| Compound | Space group | Functional | Remark | Result |
|---|---|---|---|---|
| Y2Sc2CBi2 | I4/mmm | DFT-r2SCAN | - | average spin moment ms per Y site including the moments it induces 0.32 Bohr magnetons; average spin moment ms per Sc site including the moments it induces 0.42 Bohr magnetons |
| VSb3(PO4)4 | Pm | r2SCAN+U | - | average spin moment ms per V site including the moments it induces 2 Bohr magnetons |
| K3Li2RuF9 | P-3m1 | DFT-r2SCAN | - | average spin moment ms per Ru site including the moments it induces 2 Bohr magnetons |
| LaTiSi2O7 | C2 | r2SCAN+U | - | average spin moment ms per Ti site including the moments it induces 1 Bohr magnetons |
| Cu2NiPS4 | I-4 | DFT-r2SCAN | - | average spin moment ms per Ni site including the moments it induces 0.96 Bohr magnetons |
| MnGa | I4/mmm | DFT-r2SCAN | With all its spins parallel, the crystal lies 90 meV per spin above this order in r2SCAN, which is far less than in the model. So its spins don't follow the model, and none of these values can be relied on | average spin moment ms per Mn site including the moments it induces 3.66 Bohr magnetons |
| RbAgIrF6 | C2 | DFT-r2SCAN | - | average spin moment ms per Ir site including the moments it induces 1 Bohr magnetons |
| C6H8CoO4 | P2/c | r2SCAN+rVV10 | - | average spin moment ms per Co site including the moments it induces 3 Bohr magnetons |